formula & symmetry & system & theory & remark & result \\
\hline
magnesium manganese ruthenium arsenide MgMn3Ru3As4 & P-6m2 & (11-20) facet, outermost layer As, subsurface MnRu & r2SCAN meta-GGA & - & change in distance of the outermost As atoms from the slab midplane on relaxation 0.08 Å \\
vanadium rhodium arsenide VRhAs & Pnma & (210) facet, outermost layer As, subsurface V, from the bulk band edges & HSE06 hybrid DFT & - & electron affinity χ 4.1 eV \\
ruthenium iridium oxide Ru3IrO8 & Immm & Cu in dilute solid solution & r2SCAN meta-GGA & it replaces Ir & enthalpy of dissolution per solute atom at saturation 0.82 eV; change in volume on solute incorporation -1.4 Å³ per solute atom; magnetic moment m of the solute 0.4 Bohr magnetons \\
(010) AgAlSeS surface & Cc & outermost layer S, subsurface Al & r2SCAN meta-GGA & - & change in distance of the outermost S atoms from the slab midplane on relaxation 0.29 Å \\
calcium zirconium sulfide Ca2ZrS4 & Pbam & (100) facet, outermost layer S, subsurface S and Ca, from the bulk band edges & r2SCAN meta-GGA & - & electron affinity χ 4.1 eV \\
(01-12) CuGePS surface & R3m & outermost layer CuGe, subsurface PS & r2SCAN meta-GGA & - & vacuum work function 5.2 eV \\
Si & - & Pd interstitial (Pd(i)), in the growth that favours it most & r2SCAN with HSE06 band edges & further charges may be stable & midgap formation energy 1.80 eV \\
(110) Ag3Rh(PO4)2 surface & C2/m & outermost layer AgO (out of AgPO), subsurface P (out of AgPO) and 2 O, from the bulk band edges & r2SCAN meta-GGA & - & ionization potential 6.0 eV \\